Calculated properties

| Formula | Symmetry | Theory | Bulk modulus [GPa] |
|---|---|---|---|
| Ag<sub>2</sub>CuIn | P4/mmm | LDA | 129 |
| Zr<sub>4</sub>Nb<sub>3</sub>VW<sub>4</sub> | P2/m | PBEsol | 187 |
| BeMgSn<sub>2</sub>P<sub>4</sub> | I-42m | rVV10 | 64 |
| B3PAsSb | Cm | PET-OMAD-S (machine-learned potential) | 135 |